ωB97M-V//ωB97X-D3(BJ) predicts that gaseous SiF3(hfac) (name: trifluoro(hexafluoroacetylacetonato)silane) (remark: not checked against measurements) has a vertical ionization energy of 11.11 eV, an adiabatic ionization energy (the cation is rearranged) of 10.45 eV, a vertical electron affinity of 1.57 eV, an adiabatic electron affinity of 2.80 eV and an anion vertical detachment energy of 3.41 eV.

r²SCAN+rVV10//rev-vdW-DF2 predicts that the transfer of one F atom from adsorbed Al(CH$_3$CH(CH$_2$)CH$_3$)F$_2$ to the Al-terminated γ-TiAl(110) surface to leave adsorbed Al(CH$_3$CH(CH$_2$)CH$_3$)F (remark: this method puts whole depositions too far uphill; the slab's lower magnetic state isn't used) has a reaction energy (each species adsorbed separately) of 0.51 eV.

scalar-relativistic CCSD(T) gives a free pair of neutral beryllium and tungsten atoms (lowest electronic state found, classical scattering by the repulsive part of the potential, by centre-of-mass energy) (remark: not checked against measurements) a momentum-transfer cross section (at 100 eV) of 2.35 Å², a momentum-transfer cross section (at 300 eV) of 1.33 Å², a momentum-transfer cross section (at 1000 eV) of 0.620 Å² and a momentum-transfer cross section (at 3000 eV) of 0.274 Å².

B2GP-PLYP-D3(BJ)//ωB97X-D3(BJ) gives the gas-phase electron-impact dissociative ionization e + AsOI → AsO⁺ + I + 2e (remark: not checked against measurements) a thermochemical threshold energy at 0 K of 10.43 eV.

PBE0-D3(BJ) on a saddle from the learned potential OrbMol-v2 gives Rh(CH$_2$CHCH$_2$)$_3$ + Al(C$_2$H$_5$)$_3$ → Rh(CH$_2$CHCH$_2$)$_2$(C$_2$H$_5$) + Al(CH$_2$CHCH$_2$)(C$_2$H$_5$)$_2$ (gas-phase ligand exchange) (remark: not checked against measurements; DFT didn't confirm this saddle) a transition-state electronic energy relative to the separated reactants (singlet path, step 2 of 2) of 29.7 kJ/mol.

ωB97M-V//ωB97X-D3(BJ) gives the gas-phase dissociative electron attachment e⁻ + Ta(NtBu)(NMe2)2 → Ta(NtBu)(NMe2)⁻ + NMe2 (remark: not checked against measurements) a thermochemical threshold energy at 0 K of 3.26 eV.

r²SCAN+rVV10//rev-vdW-DF2 predicts that the reaction CoCl2* + Si* → CoCl* + SiCl* on Co/Si-terminated CoSi(100) (remark: this method puts whole depositions too far uphill; the energy of spin polarization is rev-vdW-DF2's; the slab's lower magnetic state isn't used) has a reaction energy (each species adsorbed separately) of 0.62 eV.

r²SCAN-D4//ωB97X-D3(BJ) predicts that the gas-phase ion-pair dissociation e⁻ + B$_2$Br$_4$ → BBr$_2$BBr⁺ + Br⁻ + e⁻ (parent molecule: diboron tetrabromide) (remark: not checked against measurements) has a thermochemical threshold energy at 0 K of 8.03 eV.

r²SCAN+rVV10 predicts that the reaction GeCl4(g) → GeCl3* + Cl* (dissociative adsorption) at two neighbouring top atoms (bare Si and bare Si) on Si(111) surface with all other surface sites capped by H (1.15 nm² cell) has a Ge-Si distance at the transition state (a bond that the reaction forms) of 4.15 Å, a Cl-Si distance at the transition state (a bond that the reaction forms) of 2.63 Å, a Ge-Cl distance at the transition state (a bond that the reaction breaks) of 2.27 Å and a lower bound on the transition state's imaginary frequency of 148 cm-1.

CCSD(T)//ωB97X-D3(BJ) predicts that the gas-phase electron-impact dissociative ionization e + MoHCl$_2$ → MoCl$_2$⁺ + H + 2e (remark: not checked against measurements) has a thermochemical threshold energy at 0 K of 11.08 eV.

HSE06 on r²SCAN geometries gives SiGe:Ga (F-43m, N_Ga = 8.7×10²⁰ cm⁻³, 3.7% of Si sites) (ordered alloy, periodic array of neutral dopants, at the undoped r2SCAN lattice, no spin-orbit coupling) (remark: not checked against measurements) a Fermi level below the valence band edge (undoped host with as many holes in rigid bands) of 0.323 eV and a density of states at the Fermi level (undoped host with as many holes in rigid bands) of 4.3e+21 per eV per cm³.

r²SCAN with half a core hole gives an O atom (neighbours Ga at 1.85 Å (which has 4 O), In at 2.11 Å (6 O), In at 2.20 Å (6 O)) in amorphous In-Ga oxide (In:Ga = 3:1) (defect-free, quenched sample 3, 1 eV broadening, energy scale calibrated to ZnO's measured peak) (remark: not checked against measurements; a learned potential made the glass) a peak cross-section of the O K-edge absorption (1st of 2 peaks) of 1.10 Mb and a peak cross-section of the O K-edge absorption (2nd of 2 peaks) of 0.89 Mb.

r²SCAN+rVV10 predicts that bis(cyclopentadienyl)dihydridomolybdenum adsorbed on a full inhibitor layer of acetylacetone (enol) (bound by Hacac + NH2* → C5H7O2* + NH3; 3.4 per nm²), less one molecule per cell, on amorphous Si$_3$N$_4$ surface with 4.3 NH$_2$ nm⁻² and 4.3 NH nm⁻² (1.16 nm² cell) (remark: not checked against measurements; one patch of a glass that a learned potential made; the slab has a lower form) has a molecular adsorption energy (negative if bound) of -0.75 eV.

r²SCAN+rVV10 gives a T-phase (P42/nmc) Hf$_{0.5}$Zr$_{0.5}$O$_2$ (110) film with 6 layers of metal ions and vacuum on both sides (indexed on a 3.6 × 3.6 × 5.2 Å cell, Hf and Zr in alternate planes, in-plane lattice relaxed, with areas as cut, bare) (remark: not checked against measurements) an effective coordination number in cation layer 1 (counted from the surface, mean of both faces) of 4.9, an effective coordination number in cation layer 2 (counted from the surface, mean of both faces) of 6.5 and an effective coordination number in cation layer 3 (counted from the surface, mean of both faces) of 7.0.

RPBE gives NbAu$_2$ [P6/mmm] (remark: not checked against measurements; the lattice has imaginary phonons at 295 K in one or more functionals) a ballistic conductance per area (across the (0001) plane) of 0.599 ×10¹⁵ S/m², a ballistic conductance per area (across the (10-10) plane) of 0.254 ×10¹⁵ S/m², a ballistic conductance per area (across the (11-20) plane) of 0.259 ×10¹⁵ S/m², a ballistic conductance per area (across the (10-11) plane) of 0.539 ×10¹⁵ S/m² and a ballistic conductance per area (mean over all planes) of 0.421 ×10¹⁵ S/m².

PBE0-D3(BJ)/SMD//B3LYP-D4 with no outer waters predicts that the aqueous conversion of [Fe(C2H6O7P2)(H2O)4] (octahedral, quintet, ligand bound by 2 phosphoryl O, protonated at alcohol O and phosphoryl O ×2) to [Fe(C2H6O7P2)(H2O)3] (octahedral, quintet, ligand bound by 1 alcohol OH and 2 phosphoryl O, protonated at coordinated alcohol O and phosphoryl O ×2) (balanced by liquid water; ligand, in any protonation state: 1-hydroxyethane-1,1-diphosphonate) (remark: not checked against measurements) has a standard Gibbs energy change at 25 °C of 5.3 kJ/mol.

r²SCAN+rVV10 predicts that the band of the bend of OH bonded to Si (the lower in wavenumber of 2 such; one mode per cell) at the reacting site after the step O-HfCl3* + NH3 → O-HfCl2(NH2)* + HCl (earlier: HfCl4 binds at O-H and loses Cl as HCl) on low-cristobalite SiO$_2$(101) (single-silanol coverage: 4.9 nm⁻²) (1.6 nm² cell) (remark: not checked against measurements; the product may have lower forms; less sure, as it couples to atoms that were held) has an infrared intensity (per cell, field normal to the surface) of 49 km/mol.

DFT (r2SCAN) gives In on Ti's site in TiSi2 [Fddd] (with a the shortest axis and c the longest) (remark: not checked against measurements) a formation energy relative to that of In's most stable site (extreme Ti-rich limit, where a native defect costs no energy) of 3.34 eV, a formation energy relative to that of In's most stable site (extreme Si-rich limit, where a native defect costs no energy) of 0.00 eV and a formation energy relative to that of In's most stable site (chemical potentials midway between their two extremes) of 0.60 eV.

LAK on r²SCAN geometries gives a Ga atom (bonded to 4 O; 3.81 Å from the defect) at an O vacancy (charge 0; the missing O was bonded to 1 In and 1 Ga; nearest metals In at 1.6 Å, Ga at 1.6 Å, In at 3.2 Å, Zn at 3.6 Å and Ga at 3.8 Å) in low-density a-InGaZnO$_4$ (ρ = 4.75 g/cm³) (remark: such values missed their lab check; a learned potential made the glass) a quadrupole coupling C_Q of ⁷¹Ga of 20.0 MHz.

r²SCAN-D4//ωB97X-D3(BJ) gives the reaction MoSCl$_4$(g) + e⁻ → MoSCl$_3$(g) + Cl⁻(g) (remark: not checked against measurements) a thermochemical threshold energy at 0 K of -1.16 eV.

ωB97X-D3(BJ) predicts that gaseous GaF2(OH)⁻ (doublet, anion of: difluoro(hydroxo)gallium) has a Hirshfeld charge on the Ga atom of 0.21 e, a Hirshfeld charge on each F atom of -0.42 e, a Hirshfeld charge on the hydroxo ligand of -0.37 e, a Hirshfeld spin population on the Ga atom of 0.77, a lowest Hirshfeld spin population on one F atom of 0.06 and a highest Hirshfeld spin population on one F atom of 0.07.

ωB97M-V/SMD//B3LYP-D4 gives the aqueous reaction Si(NH$_2$)$_3$-NHSiH$_3$ + H$_2$F$_3$⁻ (Si–N scission, SiN_x cluster model) (3 further explicit waters, etchant at 1 mol/L, associative path) (remark: this method missed its lab check) a Gibbs energy of the reactant complex relative to the separated reactants (25 °C) of -5.7 kJ/mol, a Gibbs energy of the first transition state relative to the separated reactants (Si-F forms, 25 °C) of 13.7 kJ/mol, a Gibbs energy of the first intermediate relative to the separated reactants (adduct, 25 °C) of -45.8 kJ/mol, a Gibbs energy of the second transition state relative to the separated reactants (2 H transfers, 25 °C) of -6.7 kJ/mol, a Gibbs energy of the second intermediate relative to the separated reactants (adduct, 25 °C) of -33.8 kJ/mol and a Gibbs energy of the third transition state relative to the separated reactants (Si-N breaks, 25 °C) of -10.1 kJ/mol.

transition-state theory on r²SCAN+rVV10 gives an individual Ta atom on the (111) surface of Ir (remark: this method missed its lab check on barriers) a rate per path of hopping in the easiest direction (25 °C) of 400 s⁻¹, a rate per path of hopping in the easiest direction (100 °C) of 37000 s⁻¹, a rate per path of hopping in the easiest direction (250 °C) of 6.6e+06 s⁻¹ and a rate per path of hopping in the easiest direction (400 °C) of 1.2e+08 s⁻¹.

r²SCAN+rVV10 gives Ta-doped monoclinic ZrO$_2$ (P21/c) with 12.5% of cation sites doped and charge-compensating cation vacancies on 3.12% of cation sites (stress-free, one quasi-random Zr27Ta4O64 cell) a mean Bader charge of Ta of 3.00 e, a mean Bader charge of Zr of 2.68 e and a mean Bader charge of O of -1.32 e.